| compound | symmetry | case | functional | remark | result |
|---|---|---|---|---|---|
| rhombohedral SnCuS$_3$ | R$\bar{3}$, rhombohedral | -0.75% uniaxial strain along [0001] | r²SCAN+D3(BJ) | - | density of states N(E) averaged over approximately E$_F$ ± 0.2 eV 0.663 states/eV per atom |
| orthorhombic SnZnZrMg | Pmmm, orthorhombic | - | BLYP | - | density of states N(E) averaged over approximately E$_F$ ± 0.2 eV 0.375 states/eV per atom; mean carrier speed at the Fermi energy 6.136 10⁵ m/s |
| Hf4Si2CN | P-3m1 | - | optB86b-vdW | - | density of states N(E) averaged over approximately E$_F$ ± 0.2 eV 0.342 states/eV per atom |
| orthorhombic PtPdSi$_2$ | Pmc2$_1$, orthorhombic | - | BEEF-vdW | - | density of states N(E) averaged over approximately E$_F$ ± 0.2 eV 0.291 states/eV per atom |
| tetragonal Al$_3$PtSr | I4mm, tetragonal | - | DFT-LDA | - | density of states N(E) averaged over approximately E$_F$ ± 0.2 eV 0.453 states/eV per atom |
| Bi2Te3-type indium(III) telluride | R$\bar{3}$m, rhombohedral | - | TM | - | density of states N(E) averaged over approximately E$_F$ ± 0.2 eV 0.266 states/eV per atom |
| trigonal SnIr$_2$MnSc$_2$ | P$\bar{3}$m1, trigonal | - | r²SCAN | - | density of states N(E) averaged over approximately E$_F$ ± 0.2 eV 0.353 states/eV per atom; spin polarization around the Fermi energy 25.52 %; maximum atom-resolved spin moment 4.117 Bohr magnetons |
| rock-salt TaC | Fm-3m | +3% uniaxial strain along [111], other dimensions held | DFT-LDA | - | density of states N(E) averaged over approximately E$_F$ ± 0.2 eV 0.316 states/eV per atom; mean carrier speed at the Fermi energy 9.345 10⁵ m/s; elastic strain energy 17.01 meV atom⁻¹; uniaxial tensile stress (negative in compression) 16.76 GPa |
| hexagonal Ga$_2$PdCuTi$_2$ | P$\bar{6}$m2, hexagonal | - | r²SCAN | - | density of states N(E) averaged over approximately E$_F$ ± 0.2 eV 0.750 states/eV per atom; polarization-averaged intraband plasma energy 4.649 eV; ω$_p$ (basal plane) 3.013 eV; c-axis Drude plasma frequency 6.832 eV; mean ρ$_0$ × λ over crystal directions 9.313 10⁻¹⁶ Ω m²; in-plane ρλ product 20.44 10⁻¹⁶ Ω m² |
| tetragonal YAl$_5$ | P4/mmm, tetragonal | - | HSE | doubtful | density of states N(E) averaged over approximately E$_F$ ± 0.2 eV 0.423 states/eV per atom |
| rhombohedral ScLaSe$_2$ | R$\bar{3}$m, rhombohedral | - | r²SCAN | - | density of states N(E) averaged over approximately E$_F$ ± 0.2 eV 0.581 states/eV per atom; mean carrier speed at the Fermi energy 5.495 10⁵ m/s; polarization-averaged intraband plasma energy 4.944 eV; ω$_p$ (basal plane) 4.753 eV; c-axis Drude plasma frequency 5.305 eV; mean ρ$_0$ × λ over crystal directions 13.95 10⁻¹⁶ Ω m² |
| CaPtPb2O6 | Cmmm | +4.5% uniaxial strain along [100] | DFT-LDA | doubtful: the average over energy may be far from the value at the Fermi level itself, and can even change the other way | density of states N(E) averaged over approximately E$_F$ ± 0.2 eV 0.284 states/eV per atom |
| Sc2HfAlN | P4/mmm | - | r²SCAN | - | density of states N(E) averaged over approximately E$_F$ ± 0.2 eV 0.489 states/eV per atom; polarization-averaged intraband plasma energy 4.008 eV; ω$_p$ (basal plane) 3.935 eV; c-axis Drude plasma frequency 4.149 eV; mean ρ$_0$ × λ over crystal directions 14.23 10⁻¹⁶ Ω m²; in-plane ρλ product 14.67 10⁻¹⁶ Ω m² |
| Cu2GeS2Se | Imm2 | +0.5% biaxial strain in the (001) plane | WC | - | density of states N(E) averaged over approximately E$_F$ ± 0.2 eV 0.067 states/eV per atom |
| tetragonal PtMo$_2$Ti$_3$ | P4/mmm, tetragonal | at 4 GPa | HISS | - | density of states N(E) averaged over approximately E$_F$ ± 0.2 eV 0.797 states/eV per atom |
| tetragonal GaCoMn$_2$ | P4mm, tetragonal | - | GGA-PBEsol | doubtful | density of states N(E) averaged over approximately E$_F$ ± 0.2 eV 0.461 states/eV per atom; mean carrier speed at the Fermi energy 1.920 10⁵ m/s; spin polarization around the Fermi energy 73.11 %; shear modulus (VRH average) 99.57 GPa; E$_{VRH}$ 253.4 GPa; c$_{11}$ 255.2 GPa |
| trigonal VHfS$_2$Te$_2$ | P$\bar{3}$m1, trigonal | - | r²SCAN+rVV10 | - | density of states N(E) averaged over approximately E$_F$ ± 0.2 eV 0.629 states/eV per atom; spin polarization around the Fermi energy 69.68 %; maximum atom-resolved spin moment 1.595 Bohr magnetons |
| tetragonal RhTiHf$_2$ | P4/mmm, tetragonal | - | WC | - | density of states N(E) averaged over approximately E$_F$ ± 0.2 eV 1.266 states/eV per atom; mean carrier speed at the Fermi energy 2.672 10⁵ m/s |
| ScAuCu | Cmcm | on the lattice of ScNiCu | GGA-PBEsol | - | density of states N(E) averaged over approximately E$_F$ ± 0.2 eV 0.475 states/eV per atom; polarization-averaged intraband plasma energy 5.147 eV; mean ρ$_0$ × λ over crystal directions 11.49 10⁻¹⁶ Ω m² |
| rhombohedral PdRhO$_2$ | R$\bar{3}$m, rhombohedral | -1% uniaxial strain along [11-20] | OFR2 | - | density of states N(E) averaged over approximately E$_F$ ± 0.2 eV 0.157 states/eV per atom; mean carrier speed at the Fermi energy 5.567 10⁵ m/s; elastic strain energy 0.499 meV atom⁻¹; uniaxial tensile stress (negative in compression) -1.385 GPa |
| Pd5Sn | C2/m | +3% biaxial strain in the (010) plane, other dimensions held | r²SCAN | - | density of states N(E) averaged over approximately E$_F$ ± 0.2 eV 0.672 states/eV per atom; elastic strain energy 29.35 meV atom⁻¹; mean in-plane stress σ$_∥$ (positive = tensile) 9.133 GPa |
| trigonal barium disilicide | - | - | r²SCAN | - | density of states N(E) averaged over approximately E$_F$ ± 0.2 eV 0.277 states/eV per atom; mean carrier speed at the Fermi energy 5.693 10⁵ m/s; shear modulus (VRH average) 41.07 GPa; E$_{VRH}$ 98.73 GPa; c$_{11}$ 120.2 GPa; c$_{12}$ 31.84 GPa |
| rhombohedral Al$_3$MgCa$_2$ | R$\bar{3}$m, rhombohedral | - | r²SCAN+D3(BJ)-ATM | - | density of states N(E) averaged over approximately E$_F$ ± 0.2 eV 0.504 states/eV per atom |
| rhombohedral AlHf$_2$N | R$\bar{3}$m, rhombohedral | - | MS-B86bl | - | density of states N(E) averaged over approximately E$_F$ ± 0.2 eV 0.330 states/eV per atom; mean carrier speed at the Fermi energy 5.328 10⁵ m/s |
| orthorhombic Rh$_5$Mo$_3$ | Amm2, orthorhombic | - | HSE12 | doubtful: the average over energy may be far from the value at the Fermi level itself, and can even change the other way | density of states N(E) averaged over approximately E$_F$ ± 0.2 eV 0.386 states/eV per atom |
| Mg2AuAg | Fm-3m | started as I4/mmm | LAK | - | density of states N(E) averaged over approximately E$_F$ ± 0.2 eV 0.267 states/eV per atom; mean carrier speed at the Fermi energy 12.96 10⁵ m/s; energy relative to the Fm$\bar{3}$m phase -2.50 meV atom⁻¹ |
| trigonal AlGaNSb | P3m1, trigonal | - | GGA-PBEsol | - | density of states N(E) averaged over approximately E$_F$ ± 0.2 eV 0.341 states/eV per atom |
| tetragonal Ir$_5$V | P4/mmm, tetragonal | - | GGA-PBEsol | - | density of states N(E) averaged over approximately E$_F$ ± 0.2 eV 0.862 states/eV per atom; shear modulus (VRH average) 210.7 GPa; E$_{VRH}$ 528.3 GPa; c$_{11}$ 697.4 GPa; c$_{12}$ 143.1 GPa; c$_{13}$ 239.6 GPa |
| tetragonal Ti$_2$SiSb$_3$ | P$\bar{4}$m2, tetragonal | - | HISS+SOC | - | density of states N(E) averaged over approximately E$_F$ ± 0.2 eV 0.263 states/eV per atom |
| hexagonal PbMnTi | P6$_3$/mmc, hexagonal | - | r²SCAN | doubtful | density of states N(E) averaged over approximately E$_F$ ± 0.2 eV 0.540 states/eV per atom; spin polarization around the Fermi energy -21.68 %; maximum atom-resolved spin moment 3.889 Bohr magnetons |
| tetragonal Ga$_2$PtSrSi | I4mm, tetragonal | - | optB88-vdW | - | density of states N(E) averaged over approximately E$_F$ ± 0.2 eV 0.418 states/eV per atom |
| rhombohedral NiPdBr$_6$ | R$\bar{3}$, rhombohedral | - | GGA-PBEsol | not the ground state | density of states N(E) averaged over approximately E$_F$ ± 0.2 eV 0.802 states/eV per atom; spin polarization around the Fermi energy 3.57 %; maximum atom-resolved spin moment 0.576 Bohr magnetons |